DFT results

HSE06 on r2SCAN geometries predicts that a Ga atom (bonded to 5 O; 3.74 Å from the defect) at interstitial H (charge -1; as H on metal; nearest metals Ga at 1.6 Å, In at 2.1 Å, Zn at 2.6 Å, Zn at 3.2 Å and Zn at 3.3 Å) in amorphous phase of InGaZnO4 (3 K/ps quench) (remark: such values missed their lab check; a learned potential made the glass; usually not the lowest form at this charge; includes a lasting rearrangement of the glass) has a quadrupole coupling C_Q of ⁷¹Ga of 23.4 MHz.